DFT results

cubic Si (Fd-3m, no. 227), (111) cleavage through a layer of substitutional Te on Si sites, 1.95 Te atoms/nm² (1 per 4 primitive surface cells), charge-neutral supercell, cleaved between atomic layers 2.36 Å apart by DFT (r2SCAN) (remark: not checked against measurements; may depend on the slab's thickness; less certain, as the guest may lift the face's reconstruction) -> segregation energy per Te atom from the bulk to the relaxed fracture surface (negative for an embrittler) -2.95 eV, relative change in relaxed W_sep vs. the pure crystal -30.4 %, relaxed work of separation W_sep (both surfaces combined) 2.11 J/m^2